DFT results

r2SCAN+D3(BJ) run on Ag4Cd2Ge2SeSTe6 (No. 6) (remark: doubtful: it includes the strain energy of another functional's geometry) finished: energy relative to the composition-weighted average of Ag2CdGeSeTe3 and Ag2CdGeSTe3 in their Ama2 forms = -0.616 meV per atom